First-principles data

Within r2SCAN meta-GGA, Ta3Al2N [P4132, #213] is found to have a G-modulus of 133 GPa and a modulus of elasticity in tension of 333 GPa.

Within r2SCAN meta-GGA, Fe11Co5 [P4/mmm, #123] is found to have a G-modulus of 110 GPa and a modulus of elasticity in tension of 278 GPa.

Within r2SCAN+U, Ra2Mn(OH)6 [P21/c, #14] is found to have a G-modulus of 16 GPa and a modulus of elasticity in tension of 42 GPa.

Ti4CoBi2 [I4/mcm] was studied in r2SCAN meta-GGA, where its G-modulus equals 55 GPa and its modulus of elasticity in tension equals 136 GPa.

Within r2SCAN meta-GGA, Y2TiNi3 [R-3m] is found to have a G-modulus of 43 GPa and a modulus of elasticity in tension of 115 GPa.

Within r2SCAN meta-GGA, B20 PtAl [P213, #198] is found to have a G-modulus of 83 GPa and a modulus of elasticity in tension of 219 GPa.

Within r2SCAN+rVV10, Rb2Sb3Te6 [C2/m] is found to have a G-modulus of 12 GPa and a modulus of elasticity in tension of 30 GPa.

Within r2SCAN meta-GGA, MgNi2O3 [Immm] is found to have a G-modulus of 113 GPa and a modulus of elasticity in tension of 286 GPa.

ErBiCl6 [C2, #5] was studied in r2SCAN+rVV10, where its G-modulus equals 6 GPa and its modulus of elasticity in tension equals 16 GPa.

YFe2B2 [I4/mmm, #139] was studied in r2SCAN meta-GGA, where its G-modulus equals 87 GPa and its modulus of elasticity in tension equals 217 GPa.

In3AlP4 [I-42m] was studied in r2SCAN meta-GGA, where its G-modulus equals 38 GPa and its modulus of elasticity in tension equals 97 GPa.

Within r2SCAN+rVV10, BiTeCl [P63mc, #186] is found to have a G-modulus of 13 GPa and a modulus of elasticity in tension of 32 GPa.